We ran r2SCAN ΔSCF on r2SCAN+rVV10 geometries on an N atom (bonded to 2 C and Ta, and to Ga of the surface) of intact adsorbed Ta(NMe2)5 on amorphous InGaZnO4 surface at a coverage of 6.9 OH per nm² (coverage 0.86 per nm²) (remark: not checked against measurements; one small patch, and a learned potential made the glass; the surface is metastable, as it has a lower form; at best metastable, as a reacted form is lower) and found that its core-level N 1s binding-energy shift relative to N bonded to 2 C and Ta in gaseous Ta(NMe2)5, a mean over 5 such atoms is 0.08 eV, its initial-state component of the N 1s core-level shift (CLS) with respect to N bonded to 2 C and Ta in the free Ta(NMe2)5 molecule, averaged over the 5 such atoms is 0.93 eV and its screening part of the nitrogen 1s chemical shift, ref. N bound to 2 C and Ta in gaseous PDMAT, averaged over 5 such atoms is -0.85 eV.
We ran r2SCAN ΔSCF on the vacancy–nitrogen complex (V(In)–N(P)) in InP (charge -3, atom: N with 3 In at 2.12 Å, part of the defect) (remark: such values missed their lab check; one k-point can split like atoms by about 0.3 eV) and found that its ΔE_B(N 1s) relative to N_P (q = 0) is -1.79 eV, its N 1s BE shift due to initial-state effects, relative to the N-on-P defect at q = 0 is -1.90 eV and its final-state screening term in ΔE_B(N 1s) relative to N_P(q = 0) is 0.11 eV.
When an N atom (in C8H26N4Zr; bonded to 2 C and Zr; one of 2 alike) of reacted Zr(NMe2)4 (turned into C8H26N4Zr (with H2 from the slab, on O)) on hydroxylated m-HfO2(001) slab with 7.6 bridge-bonded OH per nm² of surface (coverage 0.95 per nm²) is calculated with r2SCAN ΔSCF on r2SCAN+rVV10 geometries (remark: not checked against measurements; other products may be lower), the N 1s core-level shift relative to N bonded to 2 C and Zr in gas-phase Zr(NMe2)4 is 0.22 eV, the initial-state contribution to the N 1s core-level shift relative to N bonded to 2 C and Zr in gas-phase Zr(NMe2)4 is 1.14 eV and the final-state (screening) part of the N 1s shift relative to N bonded to 2 C and Zr in gaseous Zr(NMe2)4 is -0.92 eV.
We ran HSE06 ΔSCF on an N atom (bonded to 1 H at 1.01 Å and 3 Ga at 1.95 to 1.96 Å; bonded to the added H; 6.2 Å into the GaN from the interface at the N face (000-1) of GaN) at interstitial H (charge +1; 5.2 Å into the GaN from the interface at the N face (000-1) of GaN) in a stack of Si3N4/GaN stack with interfaces on the polar GaN faces (remark: atoms' shifts narrowly missed their lab check; one small model of the interface) and found that its N 1s core-level shift relative to the same atom in the defect-free structure is 1.29 eV.